Calculated properties

According to HSE06+D3(BJ), monoclinic C₁₈H₁₀Te₂ [P2₁/c] has a wavenumber of the lowest-lying optical phonon at the Brillouin zone centre (negative if imaginary) of 28.35 1/cm.
According to TM, LaMnNP [P4/nmm] (no spin) has an average DOS within approximately ±0.4 eV of the Fermi level of 0.612 states/eV per atom.
At the SevenNet-l3i5 (machine-learned potential) level, trigonal PbMn₂F₆ [P3̄1m] shows an elastic stiffness constant C44 of 28.88 GPa, a VRH Poisson's ratio of 0.350, a longitudinal wave velocity of the polycrystalline aggregate of 4.285 km s⁻¹, a polycrystalline transverse sound velocity of 2.058 km s⁻¹ and a θ_D from the mean sound velocity of 272.4 K.
According to r2SCAN+D3(BJ), monoclinic SnHf₂SSe₅ [Cm] has an average distance from the Sn site to its 6 nearest neighbors of 2.686 Å.
At the r2SCAN level, tetragonal LiBa₂RuO₆ [I4/mmm] (same cell size and shape as LiSr₂RuO₆) shows a B_0 of 148 GPa.
According to SevenNet-l3i5 (machine-learned potential), Ag2Al [Cmmm] (+1% uniaxial strain along [010]) (remark: doubtful: it relaxed to a cell whose proportions differ from the given one's by over 8%) has a cell volume per atom of 17.2 Å^3/atom.
According to PBEsol+DMFT, rhombohedral V₂WNb₂ [R3̄m] has a max. long-lived d moment (PM state) of 0.305 μ_B, a largest instantaneous d-electron local moment of 1.871 μ_B and a m*/m_band of 1.210.
At the SCAN+rVV10 level, tetragonal Ce₃ZnN [P4/mmm] shows an average DOS within approximately ±0.2 eV of the Fermi level of 1.649 states/eV per atom.
According to WC, trigonal GaAlPAs [P3m1] (-1.5% (0001) biaxial strain) has a calculated smallest valence-to-conduction band gap at the same k-point of 1.212 eV.
At the optPBE-vdW level, PtRh3Al [Imm2] shows a calculated bandgap energy of 0.00 eV.
According to MACE-MPA-0 (machine-learned potential), CaHfS3 [R-3] has a wavenumber of the lowest-lying optical phonon at the Brillouin zone centre (negative if imaginary) of 63.60 1/cm.
At the HSEsol level, cubic CaFe₃O₄ [Pm3̄m] (↑↑↓ spin order) shows a maximum site-projected spin moment of 3.519 μ_B.
At the PBEsol level, orthorhombic Hf₅In₃ [Cmmm] shows an E_f of -0.18 eV atom⁻¹.
According to PBEsol, trigonal CoAu₃Sn₄ [P3̄m1] has a wavenumber of the lowest-lying optical phonon at the Brillouin zone centre (negative if imaginary) of 48.29 1/cm.
According to PBEsol, monoclinic Au₂HgSnSSe₃ [Cm] has a cell volume per atom of 25.9 Å^3/atom.
According to PBEsol, monoclinic Rb₃NbSe₃Te [Cm] (Cm site ordering, fraction of unlike pairs = 53%) has a cell volume per atom of 36.0 Å^3/atom.